{"formula": "HfNbAu", "sg": "P4/nmm", "case": "Ta substituting for Hf, 1 in 8", "xc": "PBEsol", "density of states within about 0.4 eV of the Fermi level [states/eV per atom]": 0.763}